Ag2 Au6 Bi1 Sb1 (C2, monoclinic); OFR2 (remark: doubtful: it includes the strain energy of another functional's geometry); formation energy: 0.05 eV per atom
Ba1 Hg1 Pb1 Sr1 (F-43m, cubic); r2SCAN+rVV10 (remark: doubtful: it includes the strain energy of another functional's geometry); formation energy: -0.72 eV per atom
ZnInBiTe (R3m); PBEsol+D3 (remark: doubtful: it includes the strain energy of another functional's geometry); formation energy: -0.08 eV per atom
Au1 Ba1 P1 (I-4m2, tetragonal); HSE; formation energy: -0.89 eV per atom
Al2 As4 B1 Ga1 (Imm2, orthorhombic); r²SCAN; formation energy: 0.04 eV per atom
Pd2 Sn2 Sr1 (P4/nmm, tetragonal); GGA-PBEsol; formation energy: -0.75 eV per atom
Cd1 Ir3 V2 (P4/mmm, tetragonal); GGA-PBEsol; formation energy: -0.34 eV per atom
C3H5P3O8 (Cmc2_1, orthorhombic); rVV10; formation energy: -1.11 eV per atom
O4 Sn1 V1 (Pmn2_1, orthorhombic); r²SCAN; formation energy: -2.12 eV per atom
ordered Mg0.5Cd0.5BeTe2 (P3m1, trigonal); r2SCAN+D3(BJ); formation energy: -0.52 eV per atom
Pb1 S1 Se1 Sn1 (Pmm2, orthorhombic); r2SCAN+rVV10; formation energy: -0.59 eV per atom
La2GaAl2Ge (P-6m2); r²SCAN; formation energy: -0.76 eV per atom